First-principles data

Q: What does DFT-PBEsol give for InZr$_3$N$_2$ (P6$_3$/mmc)?
A: The bulk modulus B$_0$ is 170 GPa.

Q: What does r2SCAN+U give for Ca14CuCdO16 (Pmmm)?
A: The bulk modulus B$_0$ is 117 GPa.

Q: What does DFT-r2SCAN give for Pd$_4$Cu$_5$Sb (P$\bar{1}$)?
A: The bulk modulus B$_0$ is 160 GPa.

Task: estimate the DFT-r2SCAN result for CaMnTe$_2$ (P$\bar{4}$m2).
Answer: bulk modulus B$_0$ 33 GPa

Task: estimate the DFT-r2SCAN result for CaHo$_6$Se$_8$ (Fm$\bar{3}$m).
Answer: bulk modulus B$_0$ 76 GPa

Task: estimate the DFT-r2SCAN result for Sc$_3$Cu$_2$Hg$_4$ (P$\bar{6}$).
Answer: bulk modulus B$_0$ 94 GPa

Q: What does DFT-PBEsol give for Dy$_5$Mg$_2$ (I4/mmm)?
A: The bulk modulus B$_0$ is 42 GPa.

Q: What does DFT-r2SCAN give for Y$_6$WO$_{12}$ (R$\bar{3}$)?
A: The bulk modulus B$_0$ is 156 GPa.

Task: estimate the r2SCAN+rVV10 result for wurtzite GaAs (P63mc).
Answer: bulk modulus B$_0$ 75 GPa
When GaAs (zincblende, F-43m) is measured, the bulk modulus is 74.8 GPa.

Task: estimate the r2SCAN+rVV10 result for CuZn$_2$AlS$_4$ (I$\bar{4}$).
Answer: bulk modulus B$_0$ 86 GPa

Q: What does r2SCAN+D4 give for 1T'-TaTe2 (C2/m)?
A: The bulk modulus B$_0$ is 37 GPa.

Q: What does DFT-r2SCAN give for Ru$_4$Rh$_5$ (I4/mmm)?
A: The bulk modulus B$_0$ is 303 GPa.